According to HSE, Fe<sub>2</sub>NbBr<sub>8</sub> (C2/m) has a theoretical E<sub>g</sub>^dir of 1.57 eV. According to r²SCAN+rVV10, WMo<sub>3</sub>Te<sub>6</sub>Se<sub>2</sub> (P3m1) has a theoretical E<sub>g</sub>^dir of 0.22 eV and a theoretical E<sub>g</sub>^SOC of 0.00 eV.